{"compound": "yttrium gallium chloride YGaCl4", "space_group": "C2/m, #12", "method": "LDA", "mean atomic volume [Å³ per atom]": 26}
{"compound": "Bi2O2Se (1 0 0) surface", "space_group": "C2/c, #15", "system": "t_film = 16.5 Å", "method": "WC", "remark": "doubtful: it includes the strain energy of another functional's geometry", "γ_surf [J/m2]": 0.2}
{"compound": "molybdenum phosphide MoP2", "space_group": "Cmc21, #36", "system": "Sb_P defect (4-fold site), on 1 of 24 sublattice sites", "method": "HISS", "mean density of states in a window of roughly ±0.4 eV centred on EF [states/eV per atom]": 0.108}
{"compound": "intermetallic Ca4Cu3Al", "space_group": "Pmm2, #25", "system": "Ag_Cu defect (site 1 of 3), on 1 of 12 sublattice sites", "method": "rev-vdW-DF2", "mean density of states in a window of roughly ±0.4 eV centred on EF [states/eV per atom]": 0.658}
{"compound": "intermetallic ZrCo2Zn", "space_group": "P4/mmm, #123", "method": "r²SCAN", "unit cell dimension a [angstrom]": 4.028, "lattice constant c [angstrom]": 3.288}
{"compound": "palladium bismuth selenide Pd4BiSe", "space_group": "C2/m, #12", "method": "PBEsol", "mean density of states in a window of roughly ±0.4 eV centred on EF [states/eV per atom]": 0.490}
{"compound": "intermetallic Fe2Co2Ni (11-20) surface", "space_group": "R3m, #160", "system": "t_film = 7.4 Å", "method": "HSE06", "mean density of states in a window of roughly ±0.2 eV centred on EF [states/eV per atom]": 0.224, "spin polarisation near the Fermi level [%]": 9.10, "largest local magnetic moment (spin contribution) [Bohr magnetons]": 3.379}
{"compound": "LuAuIn", "space_group": "P-62m", "system": "(10-10) surface, 20.0 Å film", "method": "PET-OMat-S (machine-learned potential)", "γ_surf [J/m2]": 1.1}
{"compound": "intermetallic PtCu2Al", "space_group": "C2/m, #12", "system": "neutral Cu_Pt defect, 36 atoms per supercell, pure elements as reference", "method": "r²SCAN", "defect formation enthalpy ΔHf [eV]": 1.2}
{"compound": "beta-Nb2C", "system": "Si_Nb defect, on 1 of 18 sublattice sites", "method": "PBEsol", "mean density of states in a window of roughly ±0.4 eV centred on EF [states/eV per atom]": 0.458}
{"compound": "copper hafnium sulfide Cu2HfS3", "space_group": "P21/m, #11", "system": "(0 1 0) facet, t_film = 5.5 Å", "method": "r2SCAN+D3(BJ)", "conduction band minimum below the vacuum level [eV]": 4.9}
{"compound": "radium rhodium fluoride RaRhF6", "space_group": "R-3m, #166", "method": "PBEsol", "C13 [GPa]": 30.28, "C33 [GPa]": 104.8, "C44 [GPa]": 14.48, "largest local magnetic moment (spin contribution) [Bohr magnetons]": 0.580, "Poisson's ratio (Hill)": 0.327, "isotropic aggregate VP [km s⁻¹]": 3.592}